Q: What does r2SCAN+rVV10 give for a 5-atom Co cluster on hydroxylated monoclinic HfO2(-111), with 2.3 terminal OH and 2.3 bridging OH per nm² (lowest-energy 3D or upright configuration)?
A: The r_min(Co-Co) within the cluster is 2.21 Å, the distance to the nearest surface O atom is 1.97 Å, the Bader charge transfer from the cluster to the support (positive when the cluster loses electrons) is 0.44 e, the net Hirshfeld spin moment of the cluster is 9.2 Bohr magnetons and the energy to detach the cluster from the support with its shape held frozen (positive if bound) is 4.64 eV.